Computed values

monoclinic BiSb2 in Cm, No. 8 by r²SCAN+rVV10 → electronic DOS at the Fermi energy 0.046 per eV per atom
monoclinic Y5As2O10Br in C2/m, No. 12 by r2SCAN → average net Bader charge per Y atom 2.25 e, average net Bader charge per As atom 1.72 e, average net Bader charge per O atom -1.39 e, average net Bader charge per Br atom -0.76 e
monoclinic RuCd2Li3O6 in C2/m, No. 12 by r2SCAN → nearest-neighbour Ru–O distance 1.97 Å, nearest-neighbour Li–O distance 2.00 Å, nearest-neighbour Cd–O distance 2.31 Å
tetragonal IrCs2O2Cl4 in I4/mmm, No. 139 by r²SCAN+rVV10 → cell volume per atom 27 Å³/atom
orthorhombic CoZr2Si in Amm2, No. 38 by r2SCAN → maximum spin moment within an atomic sphere 1.38 μB
rhombohedral Ac3PmRb4O8 in R-3m, No. 166 by r2SCAN → conduction-band effective mass 0.45 m0
orthorhombic Ni2ZrHf3 in Fmm2, No. 42 by r2SCAN → incompressibility 136 GPa
tetragonal AuPdSrSi2 in I-4m2, No. 119 by r2SCAN → heat of formation -0.6 eV per atom